Simulation summary

Formula & Space group & System & Theory & Result \\
\hline
RuTlLiCl$_6$ & P312 & - & r2SCAN+rVV10 & net magnetization 0.00 μ_B/atom \\
AgMg$_5$Ba$_6$ & Cmmm & - & r²SCAN & imaginary part of the dielectric constant due to interband transitions at 3 eV 7.5; imaginary part of the dielectric constant due to interband transitions at 5 eV 2.8 \\
C$_6$H$_6$N$_{10}$O$_8$ & P$\bar{1}$ & - & r2SCAN+rVV10 & formation enthalpy -0.11 eV atom⁻¹ \\
CoNi2RhIr & P21/m & - & r²SCAN & main component V$_{zz}$ of the EFG tensor at Co 2.96 ×10²¹ V/m²; η$_Q$(Co) 0.63; magnitude of the Co quadrupole coupling constant 30.1 MHz; highest zero-field quadrupole resonance frequency of the Co nuclei 6.17 MHz; main component V$_{zz}$ of the EFG tensor at Rh -1.08 ×10²¹ V/m²; η$_Q$(Rh) 0.86 \\
mullite-type Mn$_2$GdO$_5$ & - & 155Gd nuclear gamma resonance (NGR) spectrum & r²SCAN & Gd isomer shift relative to the SmPd$_3$ source 0.55 mm/s; quadrupole coupling eQV_zz at the Gd site 5.10 mm/s; main component V$_{zz}$ of the EFG tensor at Gd 11.6 ×10²¹ V/m² \\
Tl3Mg2F7 & I4/mmm & - & r2SCAN + SOC & spin splitting ΔE$_{VB}$ 0.00 meV; linear spin-splitting coefficient for holes 0.00 eV Å; conduction band spin-splitting energy 0.00 meV; conduction-band spin-splitting coefficient α 0.00 eV Å \\
ZrTi2InN & P4/mmm & - & r²SCAN & average Bader volume per Zr atom 15.2 Å³; average Bader volume per Ti atom 12.4 Å³; average Bader volume per In atom 27.6 Å³; average Bader volume per N atom 12.3 Å³ \\
NiLi$_2$P$_2$ & P4/mbm & - & r²SCAN & formation enthalpy -0.69 eV atom⁻¹ \\
Al$_2$ZnAuCa & I4mm & - & r²SCAN & width of the hyperbolic region 0.00 eV; interband ε$_2$ averaged over 800–2500 nm 23 \\
IrAcBa$_2$O$_6$ & C2/m & - & r²SCAN & volume per atom 16.4 Å³/atom \\
Sn$_2$Ni$_9$Zr & P4/mmm & - & r²SCAN & elastic stiffness C11 272 GPa; elastic stiffness C12 141 GPa; elastic stiffness C13 146 GPa; elastic stiffness C33 267 GPa; elastic stiffness C44 112 GPa; elastic stiffness C66 106 GPa \\
Zn$_3$RhBa$_2$Ge$_4$ & P$\bar{4}$m2 & - & r²SCAN & formation enthalpy -0.44 eV atom⁻¹ \\